First-principles data

Crystal	System	Theory	Remark	Result
amorphous In-Ga-Zn oxide (In:Ga:Zn = 1:3:6)	Zn atom (bonded to 4 O at 1.87 to 2.13 Å), defect-free, quenched sample 7	LAK on r²SCAN geometries	such values missed their lab check; a learned potential made the glass	C_Q(⁶⁷Zn) -25.6 MHz
In-Ga-Zn oxide (amorphous, 4:1:1 metal atomic ratio)	Zn atom (bonded to 4 O; 3.82 Å from the defect) at an O vacancy holding two H (charge +2; as one H on metal and a hydroxyl; the missing O was bonded to 3 In and 1 Zn; nearest metals In at 2.1 Å, In at 2.3 Å, Zn at 2.3 Å, In at 2.6 Å and Ga at 3.3 Å)	HSE06 on r²SCAN geometries	such values missed their lab check; a learned potential made the glass	C_Q(⁶⁷Zn) -30.2 MHz
In-Ga-Zn oxide (amorphous, 1:1:4 metal atomic ratio)	Zn atom (with a share of the trapped electrons; neighbours O at 1.94 and 2.06 Å; nearest metal Zn at 2.50 Å; 1.07 Å from the defect) at an O vacancy with one H 2.9 Å away (charge -1; as H on metal; the missing O was bonded to 4 Zn; the metals nearest to the vacant site are Zn at 1.1 Å, Zn at 1.6 Å, Zn at 2.2 Å, Zn at 3.2 Å and Zn at 3.3 Å)	HSE06 on r²SCAN geometries	such values missed their lab check; a learned potential made the glass; metals trap two of the electrons, and in HSE06 such forms are almost never as stable as charge +1; includes a lasting rearrangement of the glass	C_Q(⁶⁷Zn) 40.7 MHz; electric-field-gradient (EFG) asymmetry η 0.72
amorphous In-Ga-Zn oxide (In:Ga:Zn = 1:1:2)	Zn atom (neighbours O at 1.86, 1.98 and 2.02 Å; H at 1.63 Å; nearest metal Ga at 2.90 Å; 1.63 Å from the defect) at interstitial H (charge -1; as H on metal; nearest metals Zn at 1.6 Å, In at 1.9 Å, Ga at 2.5 Å, Ga at 3.0 Å and Ga at 3.4 Å)	HSE06 on r²SCAN geometries	such values missed their lab check; a learned potential made the glass; usually not the lowest form at this charge; includes a lasting rearrangement of the glass; the sign means little, as η is near 1	C_Q(⁶⁷Zn) 18.9 MHz; electric-field-gradient (EFG) asymmetry η 0.89
amorphous gallium-zinc oxide (1:5 Ga:Zn)	Zn atom (bonded to 5 O at 1.92 to 2.50 Å), non-defective cell, melt-quench realization 7	LAK on r²SCAN geometries	such values missed their lab check; a learned potential made the glass	C_Q(⁶⁷Zn) 22.1 MHz
amorphous In-Ga-Zn oxide (In:Ga:Zn = 5:1:6)	Zn atom (bonded to 4 O; to 5 O without the defect; 2.68 Å from the defect) at an O vacancy with one H 2.7 Å away (charge -1; as H on metal; the missing O was bonded to 2 In and 2 Zn; the metals nearest to the vacant site are In at 1.7 Å, Zn at 1.9 Å, In at 2.0 Å, Zn at 2.7 Å and Ga at 3.6 Å)	DFT (r2SCAN)	such values missed their lab check; a learned potential made the glass; it may ionize in a larger cell; metals trap two of the electrons, and in HSE06 such forms are almost never as stable as charge +1	C_Q(⁶⁷Zn) -18.7 MHz; electric-field-gradient (EFG) asymmetry η 0.37
amorphous In-Zn oxide (In:Zn = 1:2)	Zn atom (bonded to 4 O; 3.92 Å from the defect) at interstitial H (charge +1; as a hydroxyl; nearest metals In at 2.5 Å, In at 2.5 Å, In at 2.6 Å, In at 2.7 Å and In at 3.5 Å)	LAK on r²SCAN geometries	such values missed their lab check; a learned potential made the glass; includes a lasting rearrangement of the glass	C_Q(⁶⁷Zn) -24.9 MHz
In-Ga-Zn oxide (amorphous, 5:1:3 metal atomic ratio)	Zn atom (bonded to 3 O and 1 H; to 4 O without the defect; 1.73 Å from the defect) at an O vacancy holding two H (charge 0; as two H on metals; the missing O was bonded to 2 In and 2 Zn; nearest metals In at 2.1 Å, Zn at 2.3 Å, In at 2.4 Å, Zn at 2.6 Å and Zn at 3.7 Å)	DFT (r2SCAN)	such values missed their lab check; a learned potential made the glass	C_Q(⁶⁷Zn) -36.3 MHz; electric-field-gradient (EFG) asymmetry η 0.43
amorphous Ga-Zn oxide (Ga:Zn = 1:2)	Zn atom (bonded to 4 O; 2.60 Å from the defect) at interstitial H (charge -1; as a hydroxyl; nearest metals Ga at 2.3 Å, Zn at 2.4 Å, Zn at 2.6 Å, Zn at 2.7 Å and Zn at 3.0 Å)	HSE06 on r²SCAN geometries	such values missed their lab check; a learned potential made the glass; metals trap two of the electrons, and in HSE06 such forms are almost never as stable as charge +1; includes a lasting rearrangement of the glass	C_Q(⁶⁷Zn) -28.2 MHz
amorphous indium-zinc oxide (2:1 In:Zn)	Zn atom (bonded to 4 O; 3.78 Å from the defect) at an O vacancy holding one H (charge +1; as H on metal; the missing O was bonded to 3 In; nearest metals In at 1.7 Å, In at 2.0 Å, In at 3.3 Å, Zn at 3.5 Å and In at 3.6 Å)	HSE06 on r²SCAN geometries	such values missed their lab check; a learned potential made the glass; includes a lasting rearrangement of the glass	C_Q(⁶⁷Zn) 17.2 MHz
amorphous In-Zn oxide (In:Zn = 1:3)	Zn atom (bonded to 4 O; 2.35 Å from the defect) at interstitial H (charge -1; as a hydroxyl; nearest metals Zn at 2.3 Å, Zn at 2.4 Å, Zn at 2.4 Å, In at 2.7 Å and Zn at 2.8 Å)	HSE06 on r²SCAN geometries	such values missed their lab check; a learned potential made the glass; it may ionize in a larger cell; metals trap two of the electrons, and in HSE06 such forms are almost never as stable as charge +1; includes a lasting rearrangement of the glass	C_Q(⁶⁷Zn) 18.7 MHz
In-Ga-Zn oxide (amorphous, 3:1:2 metal atomic ratio)	Zn atom (bonded to 4 O; 3.38 Å from the defect) at an O vacancy holding two H (charge 0; as two H on metals; the missing O was bonded to 1 In and 2 Zn; nearest metals Zn at 2.0 Å, In at 2.0 Å, Zn at 2.3 Å, In at 3.2 Å and Ga at 3.5 Å)	LAK on r²SCAN geometries	such values missed their lab check; a learned potential made the glass	C_Q(⁶⁷Zn) -30.6 MHz